DFT results

1. Pb2Cd2SnSe5 (R-3m, no. 166): LDA (remark: doubtful: it includes the strain energy of another functional's geometry) ΔH_f -0.50 eV atom⁻¹
2. PbFCl-type DyOCl: r²SCAN+SOC (remark: doubtful: the run may have ended in a false, metastable or unconverged electronic or spin state) maximum absolute site-resolved orbital moment m_orb 0.802 Bohr magnetons